Calculated properties

With DFT (r2SCAN), we obtain for monoclinic europium platinum titanium telluride EuPtTiTe5 in Cm a formation energy of -0.91 eV/atom. Calculations on monoclinic thallium silver fluoride TlAgF4 in P2_1/c with DFT (r2SCAN) yield a volume of 15.2 Å³/atom. With r²SCAN+rVV10, we obtain for rhombohedral silver hexachlororhenate(IV) (Ag2ReCl6) in R-3 a largest atomic moment of 1.77 μB, a magnetisation of 0.00 T and a lead of parallel spins over the best other order of -21 meV per magnetic atom. With DFT (r2SCAN), we obtain for full-Heusler Fe2TiGe in Fm-3m a volume of 11.8 Å³/atom. Calculations on tetragonal intermetallic LiMn2Pd3 in P4/mmm with DFT (r2SCAN) yield a volume of 14.2 Å³/atom. Calculations on orthorhombic manganese gold silicide MnAuSi2 in Pmmn with DFT (r2SCAN) yield a net magnetic moment of 0.00 μB/atom. Calculations on the (101) surface of Fr4SnTe4 in I-42m with r²SCAN+rVV10 yield a surface energy of 0.17 J/m2. Calculations on orthorhombic strontium indium gallium oxide SrInGaO4 in Pmn2_1 with DFT (r2SCAN) yield a net magnetic moment of 0.00 μB/atom. With DFT (r2SCAN), we obtain for Mg10Si3O14F4 in Pnnm a formation energy of -3.19 eV/atom. Calculations on rhombohedral Ge1 O3 Tc1 in R-3 with DFT (r2SCAN) yield a largest atomic moment of 1.35 μB, a magnetisation of 0.00 T and a lead of parallel spins over the best other order of -161 meV per magnetic atom. With r²SCAN+U, we obtain for Ca2TiF6 in Pmmn a volume of 12.7 Å³/atom. With DFT (r2SCAN), we obtain for Ti2GeO2 in Pnma a formation energy of -2.00 eV/atom. With r²SCAN+rVV10, we obtain for ZrSn2Se6 in P3m1 a formation energy of -0.82 eV/atom. Calculations on orthorhombic manganese thorium oxide MnThO3 in Pnma with r²SCAN+U yield a net magnetic moment of 0.00 μB/atom. With DFT (r2SCAN), we obtain for HfO2 in P321 a net magnetic moment of 0.00 μB/atom. Calculations on rhombohedral lanthanum chromium boride La2Cr2B3 in R-3m with DFT (r2SCAN) yield a formation energy of -0.21 eV/atom.